Simulation summary

BaSrNb4O12 in P2/m / GGA-PBEsol / mean electron mass 0.77 m_e
CaCrCoC2 in I-4m2, tetragonal / r²SCAN / density 4.736 g/cm³ / mean distance to the nearest neighbour 2.148 Å / lattice constant a 3.510 Å / lattice constant c 9.962 Å / mean distance from the Cr site to its 4 nearest neighbours 1.938 Å
Sc2In2SbTe3 in Imm2, orthorhombic / GGA-PBEsol / density 6.093 g/cm³ / mean distance to the nearest neighbour 2.935 Å / lattice constant a 5.926 Å / lattice constant b 6.154 Å / lattice constant c 12.32 Å / mean distance from the Sc site to its 6 nearest neighbours 2.991 Å
Co6PtNi2 in P-3m1, trigonal / PBEsol+SOC / net moment 1.26 μB/atom
PbSi4C5 in Cm / GGA-PBEsol / mean electron mass 0.31 m_e
Mn2CrGeS6 in R3, rhombohedral, +3% axial strain in the [0001] direction / optB88-vdW / net moment 0.60 μB/atom
HfSn3O8 in C2/m, monoclinic / GGA-PBEsol / energy of formation -2.22 eV/atom
Zr3TaC2N2 in R-3m, rhombohedral / r²SCAN / lattice constant a 3.242 Å / lattice constant c 31.79 Å / density 8.722 g/cm³ / mean distance to the nearest neighbour 2.278 Å
alpha-ThSi2-type LaSi2 / optB88-vdW+SOC / density of states within about 0.2 eV of the Fermi level 0.521 states/eV per atom
SrCuSe2 in Cmcm, orthorhombic / HSE / density of states within about 0.2 eV of the Fermi level 0.089 states/eV per atom
RuO2 in C2/m, monoclinic, biaxially strained by +1% in the (001) plane, cell otherwise fixed / GGA-PBEsol / density of states within about 0.2 eV of the Fermi level 0.546 states/eV per atom / energy relative to the unstrained cell 3.220 meV/atom / mean in-plane stress, positive in tension 5.157 GPa
La2Ni4InSi3 in P-4m2, tetragonal / TASK / density of states within about 0.2 eV of the Fermi level 0.597 states/eV per atom
AgCu4CoSn2 in Pmm2, orthorhombic / PBEsol+DMFT / calculated band gap 0.00 eV
Ir7Al3 in C2/m, monoclinic, under biaxial strain of -1% in the (010) plane / PET-OMat-S (machine-learned potential) / energy relative to the unstrained cell 3.130 meV/atom / mean in-plane stress, positive in tension -3.647 GPa
Cs5AgAs2 in R-3m, rhombohedral / r²SCAN / mean electron mass 0.23 m_e
Sb3Al5PAs7 in R3m / HSE / calculated band gap 0.00 eV
HfTaC2 in R-3m, rhombohedral, under biaxial strain of -3% in the (10-10) plane / r²SCAN / volume 11.2 Å³/atom
NiSiP2 in P-4m2, tetragonal, under biaxial strain of -1% in the (001) plane / HSE / density of states within about 0.2 eV of the Fermi level 0.221 states/eV per atom / mean Fermi velocity 7.765 10⁵ m/s
Mn5Cu in Cmmm / r²SCAN / net moment 0.00 μB/atom
NbB2 in R-3m, rhombohedral, cell parameters taken from MoB2 / r²SCAN / density of states within about 0.2 eV of the Fermi level 0.117 states/eV per atom
Cu3SbS4 in P-43m, cubic, biaxially strained by -3% in the (110) plane, cell otherwise fixed / r²SCAN / mean distance to the nearest neighbour 2.385 Å / longest distance from S to its first shell of neighbours 2.464 Å
SiBi4Se7 in P-3m1, trigonal / r2SCAN+rVV10 / elastic constant C33 41.07 GPa / elastic constant C44 21.01 GPa / Poisson's ratio (Hill average) 0.239
C8H9NSe in P-1, triclinic, biaxially strained by +1.5% in the (001) plane, cell otherwise fixed / rVV10 / calculated smallest direct gap 1.940 eV
Ge3Si4C3 in R3m, rhombohedral, +3% axial strain in the [11-20] direction / r²SCAN / volume 15.3 Å³/atom
ordered V3Te0.5Se0.5 in P3, trigonal, external pressure of 12 GPa / r²SCAN / change in volume -5.377 %
Cu4PtAl5 in P4/mmm / HSE / density of states within about 0.2 eV of the Fermi level 0.184 states/eV per atom
SnC in P3m1, trigonal / r²SCAN / hole mass (harmonic mean over directions) 0.232 m_e
Li3Ag2Cu in Amm2, orthorhombic, under biaxial strain of -1% in the (001) plane / r2SCAN+rVV10 / density of states within about 0.2 eV of the Fermi level 0.298 states/eV per atom / energy relative to the unstrained cell 0.950 meV/atom / mean in-plane stress, positive in tension -0.904 GPa
Li2MgHgN2 in R3m, rhombohedral / GGA-PBEsol / energy of formation -0.20 eV/atom
HfFe2O in Cmmm, orthorhombic, all spins aligned parallel / HSE / net moment 1.43 μB/atom
V2MoSn in Ama2, orthorhombic, under biaxial strain of -0.75% in the (010) plane / r²SCAN / longest distance from Sn to its first shell of neighbours 2.848 Å / strain normal to the (010) plane 0.743 %
half-Heusler ErPtSb / GGA-PBEsol / volume 23.1 Å³/atom